First-principles data

With r²SCAN with a full core hole, we obtain for an O atom (neighbours Ga at 1.83 Å (which has 4 O), Zn at 1.92 Å (4 O), Zn at 1.93 Å (4 O)) in non-crystalline In–Ga–Zn oxide with [In]:[Ga]:[Zn] = 1:3:6 (defect-free, quenched sample 8, 1 eV broadening, energy scale calibrated to ZnO's measured peak) (remark: such values missed their lab check; a learned potential made the glass) an O K-edge XANES onset energy at σ = 0.25 Mb of 532.27 eV, an O K-edge XAS centroid (528–548 eV) of 538.56 eV, an E_peak (O K-edge XAS, peak 1 of 3) of 534.7 eV, a photon energy of O K-edge absorption peak 2 of 3 of 537.1 eV and a hν at O K-edge XAS peak 3 of 3 of 543.5 eV.
With r²SCAN with a full core hole, we obtain for an O atom (neighbours Ga at 1.89 Å (which has 4 O), Ga at 1.92 Å (4 O), Ga at 1.97 Å (6 O), Zn at 2.07 Å (6 O)) in amorphous Ga-Zn oxide (Ga:Zn = 5:1) (defect-free, quenched sample 3, 1 eV broadening, energy scale calibrated to ZnO's measured peak) (remark: such values missed their lab check; a learned potential made the glass) an O K-edge XANES onset energy at σ = 0.25 Mb of 533.45 eV, an O K-edge XAS centroid (528–548 eV) of 539.07 eV, an E_peak (O K-edge XAS, peak 1 of 3) of 535.5 eV, a photon energy of O K-edge absorption peak 2 of 3 of 538.6 eV and a hν at O K-edge XAS peak 3 of 3 of 542.8 eV.
With LAK with a full core hole on r²SCAN geometries, we obtain for an O atom (neighbours Ga at 1.89 Å (which has 5 O), Ga at 1.95 Å (6 O), Ga at 2.02 Å (5 O)) in amorphous In-Ga-O with In:Ga = 1:5 (defect-free, quenched sample 8, 1 eV broadening, energy scale calibrated to ZnO's measured peak) (remark: such values missed their lab check; a learned potential made the glass) an O K-edge XANES onset energy at σ = 0.25 Mb of 532.09 eV, an O K-edge XAS centroid (528–548 eV) of 538.80 eV, an E_peak (O K-edge XAS, peak 1 of 4) of 534.1 eV, a photon energy of O K-edge absorption peak 2 of 4 of 536.6 eV, a hν at O K-edge XAS peak 3 of 4 of 539.3 eV and a 4th peak energy in O K-XANES (of 4 peaks) of 544.4 eV.
With r²SCAN with half a core hole, we obtain for an O atom (neighbours Ga at 1.89 Å (which has 3 O), Ga at 1.89 Å (4 O), Zn at 1.95 Å (4 O); 3.06 Å from the defect) at an O vacancy (charge 0; the missing O was bonded to 3 Ga; nearest metals Ga at 1.3 Å, Ga at 1.8 Å, Ga at 2.9 Å, Zn at 3.4 Å and Ga at 3.5 Å) in amorphous Ga-Zn-O with Ga:Zn = 2:1 (1 eV broadening, energy scale calibrated to ZnO's measured peak) (remark: such values missed their lab check; a learned potential made the glass; includes a lasting rearrangement of the glass) an O K-edge XANES onset energy at σ = 0.25 Mb of 532.49 eV, an O K-edge XAS centroid (528–548 eV) of 539.26 eV, an E_peak (O K-edge XAS, peak 1 of 4) of 534.5 eV, a photon energy of O K-edge absorption peak 2 of 4 of 539.2 eV, a hν at O K-edge XAS peak 3 of 4 of 543.5 eV and a 4th peak energy in O K-XANES (of 4 peaks) of 546.1 eV.
With LAK with a full core hole on r²SCAN geometries, we obtain for an O atom (of a hydroxyl; neighbours Ga at 1.91 Å (which has 4 O), Zn at 2.19 Å (4 O), In at 2.37 Å (6 O); H at 0.989 Å; 0.99 Å from the defect) at interstitial H (charge +1; as a hydroxyl; nearest metals Ga at 2.3 Å, Zn at 2.3 Å, Ga at 2.4 Å, Ga at 2.5 Å and In at 2.8 Å) in non-crystalline In–Ga–Zn oxide with [In]:[Ga]:[Zn] = 1:4:1 (1 eV broadening, energy scale calibrated to ZnO's measured peak) (remark: such values missed their lab check; a learned potential made the glass) an O K-edge XANES onset energy at σ = 0.25 Mb of 534.07 eV, an O K-edge XAS centroid (528–548 eV) of 539.56 eV, an E_peak (O K-edge XAS, peak 1 of 3) of 537.7 eV, a photon energy of O K-edge absorption peak 2 of 3 of 539.3 eV and a hν at O K-edge XAS peak 3 of 3 of 544.6 eV.
Calculations on an O atom (neighbours Zn at 1.86 Å (which has 4 O), Zn at 1.90 Å (4 O), In at 2.09 Å (5 O)) in non-crystalline In–Ga–Zn oxide with [In]:[Ga]:[Zn] = 2:1:3 (defect-free, quenched sample 3, 1 eV broadening, energy scale calibrated to ZnO's measured peak) with r²SCAN with half a core hole (remark: such values missed their lab check; a learned potential made the glass) yield an O K-edge XANES onset energy at σ = 0.25 Mb of 531.54 eV, an O K-edge XAS centroid (528–548 eV) of 538.57 eV, an E_peak (O K-edge XAS, peak 1 of 2) of 534.8 eV and a photon energy of O K-edge absorption peak 2 of 2 of 543.8 eV.
Calculations on an O atom (neighbours In at 2.06 Å (which has 6 O), In at 2.06 Å (7 O), In at 2.08 Å (6 O)) in amorphous In-Ga-O with In:Ga = 2:1 (defect-free, quenched sample 7, 1 eV broadening, energy scale calibrated to ZnO's measured peak) with r²SCAN with a full core hole (remark: such values missed their lab check; a learned potential made the glass) yield an O K-edge XANES onset energy at σ = 0.25 Mb of 531.39 eV, an O K-edge XAS centroid (528–548 eV) of 538.46 eV, an E_peak (O K-edge XAS, peak 1 of 4) of 532.9 eV, a photon energy of O K-edge absorption peak 2 of 4 of 535.2 eV, a hν at O K-edge XAS peak 3 of 4 of 538.8 eV and a 4th peak energy in O K-XANES (of 4 peaks) of 546.9 eV.
With LAK with a full core hole on r²SCAN geometries, we obtain for an O atom (neighbours Zn at 2.00 Å (which has 4 O), Zn at 2.00 Å (5 O), In at 2.08 Å (5 O), Ga at 2.15 Å (5 O)) in non-crystalline In–Ga–Zn oxide with [In]:[Ga]:[Zn] = 1:1:4 (defect-free, quenched sample 6, 1 eV broadening, energy scale calibrated to ZnO's measured peak) (remark: such values missed their lab check; a learned potential made the glass) an O K-edge XANES onset energy at σ = 0.25 Mb of 531.66 eV, an O K-edge XAS centroid (528–548 eV) of 538.69 eV, an E_peak (O K-edge XAS, peak 1 of 2) of 533.7 eV and a photon energy of O K-edge absorption peak 2 of 2 of 539.2 eV.